Computed values

indium gallium oxide (amorphous, 1 In per 1 Ga), O atom (bonded to 1 In and 2 Ga; 2.88 Å from the defect) at interstitial H (charge -1; as a hydroxyl; nearest metals Ga at 2.3 Å, In at 2.6 Å, In at 2.7 Å, Ga at 2.7 Å and Ga at 2.7 Å) by DFT-r2SCAN (remark: not checked against measurements; a learned potential made the glass; metals trap two of the electrons, and in HSE06 such forms are almost never as stable as charge +1; includes a lasting rearrangement of the glass; without the cell's charged background, about 0.2 eV higher per unit of positive charge; with the core hole its sign may differ) => initial-state O 1s binding-energy shift (relative to its element's mean in the defect-free film) 0.28 eV, initial-state O 1s binding-energy shift (relative to the same atom without the defect) 0.16 eV
bare 4H-SiC(11-20), surface Si atom (bonded to 3 C, and to Cl of the adsorbate; 0.1 Å below the adsorbate-free surface's top heavy atom; one of 2 alike) beside reacted SiH2Cl2 (split into ClH2Si (on C and Si) and Cl (on Si)), coverage 0.93 per nm² by r2SCAN on r2SCAN+rVV10 geometries (remark: other products may be lower) => Bader charge of Si (ground state) 2.72 e, Bader charge of Si (with the core hole, counting its charge) 1.91 e, range of the initial-state Si 2p3/2 shifts over the like atoms (highest less lowest) 0.15 eV
In-doped MgZnO$_{2}$ (Pmc2₁), 12.5% In_Zn, 2.6×10²¹ cm⁻³, ordered alloy, periodic array of neutral dopants, at the undoped r2SCAN lattice, no spin-orbit coupling by LAK on r2SCAN geometries (remark: not checked against measurements) => dopant scattering potential for electrons (rms matrix element times cell volume, between states 0.96 Å⁻¹ apart and 1.88 eV from the band edge) 120 eV Å³
Si0.5Ge0.5(100), with OH on each dimer's Si and H on its Ge, on alternate sides of the row, etch step (*GeH)(*Si)2Si(OH) + HF(g) → (*GeH)(*Si)SiF(OH) + *SiH (HF breaking the Si-Si back bond), at a site where one Si atom starts bonded to O at 1.66, Si at 2.35, Si at 2.37, Ge at 2.47 Å, 1.22 nm² cell by transition-state theory on HSE06-D3(BJ)//r2SCAN+rVV10 (remark: r2SCAN+rVV10 missed its lab check on barriers; one random arrangement of the alloy) => log10 of the rate of crossing the barrier in s⁻¹ (from the gas at 1 Torr, per free site, 25 °C) -17.0, log10 of the rate of crossing the barrier in s⁻¹ (from the gas at 1 Torr, per free site, 250 °C) -8.5, log10 of the rate of crossing the barrier in s⁻¹ (from the gas at 1 Torr, per free site, 600 °C) -3.9, log10 of the rate constant of crossing the barrier in s⁻¹ (from the adsorbed state, 25 °C) -16.9, log10 of the rate constant of crossing the barrier in s⁻¹ (from the adsorbed state, 250 °C) -4.2, log10 of the rate constant of crossing the barrier in s⁻¹ (from the adsorbed state, 600 °C) 2.6
gas-phase ligand exchange between TaHI$_{4}$ and SiH$_{4}$ to form TaH$_{2}$I$_{3}$ and SiH$_{3}$I by transition-state theory with Eckart tunneling on CCSD(T)//ωB97X-D3(BJ) (remark: not checked against measurements; its basis overbinds saddles with such heavy atoms, so the barrier is probably too low) => log10 of the rate constant in cm³ molecule⁻¹ s⁻¹ (100 °C, high-pressure limit) -24.8, log10 of the rate constant in cm³ molecule⁻¹ s⁻¹ (200 °C, high-pressure limit) -22.4, log10 of the rate constant in cm³ molecule⁻¹ s⁻¹ (300 °C, high-pressure limit) -20.8, log10 of the rate constant in cm³ molecule⁻¹ s⁻¹ (400 °C, high-pressure limit) -19.7
gaseous Se(iPr), name: isopropylselenium by binary-encounter-Bethe (BEB) theory on G0W0 levels//ωB97X-D3(BJ) (remark: not checked against measurements) => total electron-impact ionization cross section at 70 eV 13.4 Å², total electron-impact ionization cross section at 100 eV 12.7 Å², total electron-impact ionization cross section at 200 eV 9.69 Å², total electron-impact ionization cross section at 500 eV 5.51 Å², total electron-impact ionization cross section at 1000 eV 3.30 Å²
monoclinic HfO2 [P21/c], vacancy of Hf next to a vacancy of O, on the O site with 3 Hf neighbours at a mean 2.08 Å, net spin 0 μB at charge -2 and 1 μB at charge -3, in a metastable form at charge -3 by HISS => mass-weighted displacement ΔQ between the charge states (-2/-3) 3.93 amu^½ Å, largest displacement of an atom between the charge states (-2/-3) 0.36 Å
Ni substituting for Ti at the (131) twin boundary in C54 TiSi$_{2}$, 2.74 solute atoms per nm², with a the shortest axis and c the longest by DFT-r2SCAN => shortest Ni-Si distance 2.33 Å, Bader charge of the Ni solute -0.31 e, expansion normal to the boundary, relative to the clean one -0.01 Å